First-principles data

## Li3Mg2ZnAs3 (I-4m2)
DFT (r2SCAN) results
electronic part of the relative permittivity at the r²SCAN level: 7.84

## boron monophosphide (P6_3mc, #186)
DFT (r2SCAN) results
electronic part of the relative permittivity at the r²SCAN level: 8.83
experimental value: BP (zincblende, F-43m): electronic permittivity 8.6